Simulation summary

According to HSE06, a thin (0001)-oriented layer of AuCu₂Sn₄ (film thickness ~9 Å, plane indexed on the ordered lattice, Pb replacing the outermost Sn atoms) has an electron work function of 3.89 eV.
At the HSE06 level, a thin (001)-oriented layer of Au₂Ni₄Si₇ (film thickness ~8 Å) shows an electron work function of 5.12 eV.
At the WC level, a (11-20)-oriented surface of CrCuS₂ (R3m) (3.5 Å thick) shows an electron work function of 4.86 eV.
At the r2SCAN level, a (100)-oriented surface of AuCaIn (Pnma) (7.3 Å thick) shows an electron work function of 2.80 eV.